Computed values

According to ωB97M-V//ωB97X-D3(BJ), CrI(g) + e⁻ → Cr(g) + I⁻(g) (remark: not checked against measurements) has a thermochemical onset at 0 K of -0.28 eV.

At the CCSD(T)//ωB97X-D3(BJ) level, the gas-phase dissociative ionization e⁻ + AlMe2(SiH3) → AlMe(SiH3) + CH3⁺ + 2 e⁻ (remark: not checked against measurements) shows a thermochemical onset at 0 K of 13.26 eV.